Formula	System	Method	Remark	Initial-state Ga 1s binding-energy shift (relative to its element's mean in the defect-free film) [eV]	Initial-state Ga 1s binding-energy shift (relative to the same atom without the defect) [eV]
am-InGaZnO4	Ga atom (bonded to 4 O; 3.38 Å from the defect) at an O vacancy holding one H (charge +1; as H on metal; the missing O was bonded to 2 Ga and 1 Zn; nearest metals Zn at 2.2 Å, Ga at 2.2 Å, Ga at 2.4 Å, Zn at 2.8 Å and Ga at 3.2 Å)	DFT-r2SCAN	not checked against measurements; a learned potential made the glass; without the cell's charged background, about 0.2 eV higher per unit of positive charge; with the core hole its sign may differ	-0.03	-0.06